RPBE//rev-vdW-DF2 gives the reaction Ir(EtCp)(chd)(g) + 9/2 H2(g) → Ir(s) + 13/2 C2H4(g) (chd: 1,3-cyclohexadiene) (remark: this method missed its lab check, putting depositions too far uphill) a reaction energy without zero-point or thermal corrections of -0.11 eV, a free energy of reaction, ΔG$_r$, at 200 °C and a partial pressure of 1 bar for each gas of -1.43 eV, a free energy of reaction, ΔG$_r$, at 300 °C and a partial pressure of 1 bar for each gas of -1.79 eV and a free energy of reaction, ΔG$_r$, at 400 °C and a partial pressure of 1 bar for each gas of -2.14 eV. optB88-vdW//rev-vdW-DF2 predicts that the reaction RhF6(g) + 3 H2O(g) → Rh(s) + 3/2 O2(g) + 6 HF(g) (remark: this method missed its lab check, putting depositions too far uphill) has a reaction energy without zero-point or thermal corrections of 0.22 eV, a free energy of reaction, ΔG$_r$, at 200 °C and a partial pressure of 1 bar for each gas of -2.29 eV, a free energy of reaction, ΔG$_r$, at 300 °C and a partial pressure of 1 bar for each gas of -2.78 eV and a free energy of reaction, ΔG$_r$, at 400 °C and a partial pressure of 1 bar for each gas of -3.26 eV. rev-vdW-DF2 gives Mo(C$_6$H$_6$)(CO)$_3$ (g) + 6 HCOOH (g) = Mo (s) + 15 CO (g) + 9 H$_2$ (g) (remark: this method missed its lab check, putting depositions too far uphill) a reaction energy without zero-point or thermal corrections of 17.18 eV, a free energy of reaction, ΔG$_r$, at 200 °C and a partial pressure of 1 bar for each gas of 3.18 eV, a free energy of reaction, ΔG$_r$, at 300 °C and a partial pressure of 1 bar for each gas of 0.79 eV and a free energy of reaction, ΔG$_r$, at 400 °C and a partial pressure of 1 bar for each gas of -1.60 eV. RPBE//rev-vdW-DF2 gives the reaction ScCp3(g) + 3 Al(CH3CH(CH2)CH3)3(g) → Al3Sc(s) + 3 CpH(g) + 3 CH3CH(CH3)CH3(g) + 6 CH3C(CH2)CH3(g) (remark: this method missed its lab check, putting depositions too far uphill) a reaction energy without zero-point or thermal corrections of 0.87 eV, a free energy of reaction, ΔG$_r$, at 200 °C and a partial pressure of 1 bar for each gas of -5.53 eV, a free energy of reaction, ΔG$_r$, at 300 °C and a partial pressure of 1 bar for each gas of -6.77 eV and a free energy of reaction, ΔG$_r$, at 400 °C and a partial pressure of 1 bar for each gas of -7.98 eV. optB88-vdW//rev-vdW-DF2 predicts that the reaction 3 Mo(PF3)6(g) + 2 Si2Cl6(g) → Mo3Si(s) + 3 SiCl4(g) + 18 PF3(g) (remark: this method missed its lab check, putting depositions too far uphill) has a reaction energy without zero-point or thermal corrections of 8.33 eV, a free energy of reaction, ΔG$_r$, at 200 °C and a partial pressure of 1 bar for each gas of -5.38 eV, a free energy of reaction, ΔG$_r$, at 300 °C and a partial pressure of 1 bar for each gas of -7.95 eV and a free energy of reaction, ΔG$_r$, at 400 °C and a partial pressure of 1 bar for each gas of -10.47 eV. rev-vdW-DF2 gives the reaction Al(CH3)3(g) + RuO4(g) → RuAl(s) + 3/2 C2H6(g) + 2 O2(g) (remark: this method missed its lab check, putting depositions too far uphill) a reaction energy without zero-point or thermal corrections of 1.10 eV, a free energy of reaction, ΔG$_r$, at 200 °C and a partial pressure of 1 bar for each gas of 0.50 eV, a free energy of reaction, ΔG$_r$, at 300 °C and a partial pressure of 1 bar for each gas of 0.35 eV and a free energy of reaction, ΔG$_r$, at 400 °C and a partial pressure of 1 bar for each gas of 0.22 eV. RPBE//rev-vdW-DF2 gives the reaction Ru(acac)3(g) + 3/2 CH3CH(CH3)OH(g) → Ru(s) + 3/2 CH3C(CH3)O(g) + 6 C2H4(g) + 3 CO2(g) (acac: acetylacetonate) (remark: this method missed its lab check, putting depositions too far uphill) a reaction energy without zero-point or thermal corrections of 1.52 eV, a free energy of reaction, ΔG$_r$, at 200 °C and a partial pressure of 1 bar for each gas of -5.16 eV, a free energy of reaction, ΔG$_r$, at 300 °C and a partial pressure of 1 bar for each gas of -6.41 eV and a free energy of reaction, ΔG$_r$, at 400 °C and a partial pressure of 1 bar for each gas of -7.66 eV. r2SCAN+rVV10//rev-vdW-DF2 gives the reaction 2/3 Ru3(CO)12(g) + 9 SiH2Cl2(g) → Ru2Si3(s) + 6 SiHCl3(g) + 8 CO(g) + 6 H2(g) (remark: this method missed its lab check, putting depositions too far uphill) a reaction energy without zero-point or thermal corrections of 2.95 eV, a free energy of reaction, ΔG$_r$, at 200 °C and a partial pressure of 1 bar for each gas of -3.86 eV, a free energy of reaction, ΔG$_r$, at 300 °C and a partial pressure of 1 bar for each gas of -5.12 eV and a free energy of reaction, ΔG$_r$, at 400 °C and a partial pressure of 1 bar for each gas of -6.39 eV. rev-vdW-DF2 gives the reaction MoCl$_5$(gas) + 13/4 SiH$_3$CH$_3$(gas) ⟶ MoSi$_2$(solid) + 5/4 SiCl$_4$(gas) + 13/4 H$_2$(gas) + 13/4 CH$_4$(gas) (remark: this method missed its lab check, putting depositions too far uphill) a reaction energy without zero-point or thermal corrections of -5.88 eV, a free energy of reaction, ΔG$_r$, at 200 °C and a partial pressure of 1 bar for each gas of -7.23 eV, a free energy of reaction, ΔG$_r$, at 300 °C and a partial pressure of 1 bar for each gas of -7.51 eV and a free energy of reaction, ΔG$_r$, at 400 °C and a partial pressure of 1 bar for each gas of -7.80 eV. RPBE//rev-vdW-DF2 predicts that the reaction 3/2 MoSi2(s) + MoO2Cl2(g) → 1/2 Mo5Si3(s) + SiO2(s) + 1/2 SiCl4(g) (remark: this method missed its lab check, putting depositions too far uphill) has a reaction energy without zero-point or thermal corrections of -3.18 eV, a free energy of reaction, ΔG$_r$, at 200 °C and a partial pressure of 1 bar for each gas of -2.50 eV, a free energy of reaction, ΔG$_r$, at 300 °C and a partial pressure of 1 bar for each gas of -2.37 eV and a free energy of reaction, ΔG$_r$, at 400 °C and a partial pressure of 1 bar for each gas of -2.25 eV. RPBE//rev-vdW-DF2 gives the reaction CoH(PF3)4(g) + 3/2 SiH3Cl(g) → CoSi(s) + 1/2 SiHCl3(g) + 4 PF3(g) + 5/2 H2(g) (remark: this method missed its lab check, putting depositions too far uphill) a reaction energy without zero-point or thermal corrections of 0.28 eV, a free energy of reaction, ΔG$_r$, at 200 °C and a partial pressure of 1 bar for each gas of -3.08 eV, a free energy of reaction, ΔG$_r$, at 300 °C and a partial pressure of 1 bar for each gas of -3.71 eV and a free energy of reaction, ΔG$_r$, at 400 °C and a partial pressure of 1 bar for each gas of -4.33 eV. rev-vdW-DF2 predicts that the reaction Cu(dmap)2(g) → Cu(s) + 3 C(s) + CO2(g) + N2(g) + 6 CH4(g) (dmap: 1-dimethylamino-2-propoxide) (remark: this method missed its lab check, putting depositions too far uphill) has a reaction energy without zero-point or thermal corrections of -3.91 eV, a free energy of reaction, ΔG$_r$, at 200 °C and a partial pressure of 1 bar for each gas of -9.41 eV, a free energy of reaction, ΔG$_r$, at 300 °C and a partial pressure of 1 bar for each gas of -10.43 eV and a free energy of reaction, ΔG$_r$, at 400 °C and a partial pressure of 1 bar for each gas of -11.43 eV. rev-vdW-DF2 gives the reaction W(C6H6)2(g) + 5 SiH2I2(g) → WSi2(s) + 3 SiI2(g) + 6 C2H2(g) + 3 H2(g) + 4 HI(g) (remark: this method missed its lab check, putting depositions too far uphill) a reaction energy without zero-point or thermal corrections of 16.84 eV, a free energy of reaction, ΔG$_r$, at 200 °C and a partial pressure of 1 bar for each gas of 8.71 eV, a free energy of reaction, ΔG$_r$, at 300 °C and a partial pressure of 1 bar for each gas of 7.21 eV and a free energy of reaction, ΔG$_r$, at 400 °C and a partial pressure of 1 bar for each gas of 5.69 eV. RPBE//rev-vdW-DF2 gives the reaction 9/4 RhSi(s) + SiH3Cl(g) → 3/4 Rh3Si4(s) + 1/4 SiCl4(g) + 3/2 H2(g) (remark: not checked against measurements) a reaction energy without zero-point or thermal corrections of -0.05 eV, a free energy of reaction, ΔG$_r$, at 200 °C and a partial pressure of 1 bar for each gas of -0.38 eV, a free energy of reaction, ΔG$_r$, at 300 °C and a partial pressure of 1 bar for each gas of -0.44 eV and a free energy of reaction, ΔG$_r$, at 400 °C and a partial pressure of 1 bar for each gas of -0.50 eV. RPBE//rev-vdW-DF2 predicts that the reaction 31 NiCp2(g) + 12 SiHCl3(g) + 167 H2(g) → Ni31Si12(s) + 155 C2H4(g) + 36 HCl(g) (remark: this method missed its lab check, putting depositions too far uphill) has a reaction energy without zero-point or thermal corrections of -50.77 eV, a free energy of reaction, ΔG$_r$, at 200 °C and a partial pressure of 1 bar for each gas of -40.18 eV, a free energy of reaction, ΔG$_r$, at 300 °C and a partial pressure of 1 bar for each gas of -42.50 eV and a free energy of reaction, ΔG$_r$, at 400 °C and a partial pressure of 1 bar for each gas of -44.18 eV. RPBE//rev-vdW-DF2 gives the reaction TiBr4(g) + 3 Al(CH3)3(g) → Al3Ti(s) + 5/2 C2H6(g) + 4 CH3Br(g) (remark: this method missed its lab check, putting depositions too far uphill) a reaction energy without zero-point or thermal corrections of 2.30 eV, a free energy of reaction, ΔG$_r$, at 200 °C and a partial pressure of 1 bar for each gas of 2.02 eV, a free energy of reaction, ΔG$_r$, at 300 °C and a partial pressure of 1 bar for each gas of 1.91 eV and a free energy of reaction, ΔG$_r$, at 400 °C and a partial pressure of 1 bar for each gas of 1.82 eV. optB88-vdW//rev-vdW-DF2 gives the reaction Cu(acac)2(g) + 2 [AlCl3]2(g) + 4 H2(g) → CuAl2(s) + 2 Al(acac)Cl2(g) + 8 HCl(g) (acac: acetylacetonate) (remark: this method missed its lab check, putting depositions too far uphill) a reaction energy without zero-point or thermal corrections of 5.05 eV, a free energy of reaction, ΔG$_r$, at 200 °C and a partial pressure of 1 bar for each gas of 2.92 eV, a free energy of reaction, ΔG$_r$, at 300 °C and a partial pressure of 1 bar for each gas of 2.48 eV and a free energy of reaction, ΔG$_r$, at 400 °C and a partial pressure of 1 bar for each gas of 2.04 eV. optB88-vdW//rev-vdW-DF2 predicts that the reaction 27/4 CoSi2(s) + Co(CO)3(NO)(g) → 1/4 Si3N4(s) + 31/4 CoSi(s) + 2 SiO2(s) + 3 SiC(s) (remark: this method missed its lab check, putting depositions too far uphill) has a reaction energy without zero-point or thermal corrections of -16.54 eV, a free energy of reaction, ΔG$_r$, at 200 °C and a partial pressure of 1 bar for each gas of -14.60 eV, a free energy of reaction, ΔG$_r$, at 300 °C and a partial pressure of 1 bar for each gas of -14.22 eV and a free energy of reaction, ΔG$_r$, at 400 °C and a partial pressure of 1 bar for each gas of -13.82 eV. r2SCAN+rVV10//rev-vdW-DF2 predicts that the reaction 2 Ni(EtCp)2(g) + 1/2 Si2Cl6(g) + 7/2 H2(g) → Ni2Si(s) + 4 EtCpH(g) + 3 HCl(g) (EtCpH: 1-ethylcyclopentadiene) (remark: this method missed its lab check, putting depositions too far uphill) has a reaction energy without zero-point or thermal corrections of -0.48 eV, a free energy of reaction, ΔG$_r$, at 200 °C and a partial pressure of 1 bar for each gas of -1.20 eV, a free energy of reaction, ΔG$_r$, at 300 °C and a partial pressure of 1 bar for each gas of -1.40 eV and a free energy of reaction, ΔG$_r$, at 400 °C and a partial pressure of 1 bar for each gas of -1.59 eV. optB88-vdW//rev-vdW-DF2 predicts that the reaction Ru(chd)(CO)3(g) + SiHCl3(g) → RuSi(s) + C6H6(g) + 3 CO(g) + 3 HCl(g) (chd: 1,3-cyclohexadiene) (remark: this method missed its lab check, putting depositions too far uphill) has a reaction energy without zero-point or thermal corrections of 3.83 eV, a free energy of reaction, ΔG$_r$, at 200 °C and a partial pressure of 1 bar for each gas of 0.12 eV, a free energy of reaction, ΔG$_r$, at 300 °C and a partial pressure of 1 bar for each gas of -0.57 eV and a free energy of reaction, ΔG$_r$, at 400 °C and a partial pressure of 1 bar for each gas of -1.25 eV. r2SCAN+rVV10//rev-vdW-DF2 predicts that the reaction Ni(dmap)2(g) + 1/3 Si3H8(g) → NiSi(s) + 2 CH3N(CH3)CH2C(CH3)O(g) + 7/3 H2(g) (dmap: 1-dimethylamino-2-propoxide) (remark: this method missed its lab check, putting depositions too far uphill) has a reaction energy without zero-point or thermal corrections of 0.18 eV, a free energy of reaction, ΔG$_r$, at 200 °C and a partial pressure of 1 bar for each gas of -2.53 eV, a free energy of reaction, ΔG$_r$, at 300 °C and a partial pressure of 1 bar for each gas of -3.02 eV and a free energy of reaction, ΔG$_r$, at 400 °C and a partial pressure of 1 bar for each gas of -3.51 eV. RPBE//rev-vdW-DF2 predicts that the reaction 2 RhCp(CO)2(g) + 11 AlH(CH3)2(g) → Rh2Al9(s) + 2 AlCp(g) + 5/2 C2H2(g) + 4 CO(g) + 2 H2(g) + 17 CH4(g) (remark: this method missed its lab check, putting depositions too far uphill) has a reaction energy without zero-point or thermal corrections of -9.89 eV, a free energy of reaction, ΔG$_r$, at 200 °C and a partial pressure of 1 bar for each gas of -15.16 eV, a free energy of reaction, ΔG$_r$, at 300 °C and a partial pressure of 1 bar for each gas of -16.35 eV and a free energy of reaction, ΔG$_r$, at 400 °C and a partial pressure of 1 bar for each gas of -17.49 eV.